Computed values

At the PBE0@PBE level, cristobalite-type AlPO4 in #82 (at the lattice parameters of AlAsO4) shows a calculated band gap of 8.15 eV. As measured, unstrained AlPO4 (phase not stated) has an optical gap of 8.1 eV.